DFT results

formula	space group	case	theory	remark	result
Li2Mg2BiAs	P-4m2	Sn_{Bi}, 25% Sn doping	r2SCAN+D3(BJ)	-	theoretical widest band gap in the vicinity of the Fermi level 0.551 eV; theoretical HOMO-LUMO gap 0.000 eV
HgSe	-	neutral Hg vacancy in a sheet, 32-atom cell	r²SCAN	-	theoretical widest band gap in the vicinity of the Fermi level 1.547 eV; theoretical HOMO-LUMO gap 1.547 eV
Al8N7P	Cm	-	HSEsol	-	theoretical widest band gap in the vicinity of the Fermi level 1.360 eV; theoretical HOMO-LUMO gap 1.360 eV
ordered InTe0.25S0.75	Pm	Se_{Te}, sublattice concentration 1/4	HSE06	-	theoretical widest band gap in the vicinity of the Fermi level 1.799 eV; theoretical HOMO-LUMO gap 1.799 eV
Nb3TeCl7	-	Vac_{Cl}^{0} (site 3 of 3) in a sheet, 33 atoms/cell	HSE06	-	theoretical widest band gap in the vicinity of the Fermi level 1.104 eV; theoretical HOMO-LUMO gap 1.104 eV; net μ_spin per cell 1 Bohr magnetons; largest single-site spin moment (m_max) 0.231 Bohr magnetons
ordered In0.75Ga0.25Se0.75S0.25	-	Zn_{Ga} in a sheet, sublattice concentration 1/4	HISS	-	theoretical widest band gap in the vicinity of the Fermi level 1.485 eV; theoretical HOMO-LUMO gap 1.032 eV; net μ_spin per cell 1 Bohr magnetons; largest single-site spin moment (m_max) 0.163 Bohr magnetons
InGaAlN3	Cc	Hg_{In}, sublattice concentration 1/6	HSEsol	-	theoretical widest band gap in the vicinity of the Fermi level 1.561 eV; net μ_spin per cell 1 Bohr magnetons; largest single-site spin moment (m_max) 0.528 Bohr magnetons
NaNiSO4F	C2/c	-	r2SCANh	not the ground state	theoretical widest band gap in the vicinity of the Fermi level 4.639 eV; theoretical HOMO-LUMO gap 4.639 eV; largest single-site spin moment (m_max) 1.767 Bohr magnetons